Calculated properties

crystal & space group & case & lab value & method & result \\
\hline
Ti$_4$MoCu$_3$ & No. 123 & -2.4% strain applied along the [100] axis & - & PBEsol+DMFT & largest local d moment surviving at long times in the paramagnet 0.599 μB; largest instantaneous d-shell moment m$_{inst}$ 1.750 μB; effective mass enhancement 1.438 \\
ordered Si$_{0.375}$Ge$_{0.625}$O$_2$ & No. 1 & - & - & vdW-DF2 & computed E$_g$^dir 3.982 eV \\
C$_{10}$H$_{10}$Br$_6$IN$_2$P & No. 12 & - & - & RS-DDH & computed bandgap 2.48 eV \\
cobalt monogermanide & No. 194 & relaxed from P63/mmc & - & PBEsol & electronic DOS in a window of about ±0.2 eV centered on the Fermi energy 0.557 states/eV per atom; average electron speed at the Fermi level 4.939 10⁵ m/s; Hill shear modulus 56.21 GPa; Young's modulus E in the Hill approximation 152.4 GPa; relative total energy (C2/m phase taken as zero) 66.32 meV/atom; Poisson's ratio (Hill) 0.356 \\
ordered Mg$_{1.5}$Zn$_{0.5}$SnO$_3$ & No. 99 & external pressure of 6 GPa & - & HSE06+D3 & average volume per atom 13.6 Å3/atom \\
ordered Sb$_{0.5}$P$_{0.5}$As$_2$Al$_2$ & No. 44 & - & - & MACE-MPA-0 (machine-learned potential) & formation energy per atom -0.32 eV/atom \\
Na2CdBr4 & Cmmm & -1.5% uniaxial strain along [001] & - & LDA & effective mass of electrons 0.32 mₑ \\
Co$_4$PtRh$_3$ & No. 160 & - & - & r2SCAN & net magnetic moment μ 1.27 Bohr magnetons per atom \\
GaIn$_4$AsBi$_4$ & No. 160 & - & - & r2SCAN & average volume per atom 35.4 Å3/atom \\
UOs$_2$ & No. 227 & - & a = 7.513 Å (MgCu2 type (C15), 297 K, X-ray powder diffraction), density = 19.42 g/cm³ (MgCu2 type (C15), 297 K, X-ray powder diffraction) & PBEsol & unit-cell edge length a 7.439 angstrom; mass density 19.96 g/cm³; average nearest-neighbor distance 2.782 angstrom \\
Al$_5$GaAs$_5$Se & No. 1 & - & - & r²SCAN+SOC & electronic DOS in a window of about ±0.4 eV centered on the Fermi energy 0.283 states/eV per atom \\
GeSi$_5$ & No. 21 & (001) in-plane biaxial strain of +3% & - & PBEsol & strain-induced change in total energy 17.52 meV/atom; average in-plane stress (σ$_{xx}$ + σ$_{yy}$)/2 (tensile > 0) 4.405 GPa \\